hexagonal titanium gallium carbide (Ti4GaC2) (P6_3/mmc, #194) was studied in r2SCAN, where its γ (most stable face and termination) equals 2.06 J/m2 and its electron work function for the energetically most favorable surface orientation and termination equals 4.74 eV. Within r²SCAN+U, monoclinic Cu2VO3(AsO4) (Cm, #8) is found to have a formation energy of -1.50 eV per atom.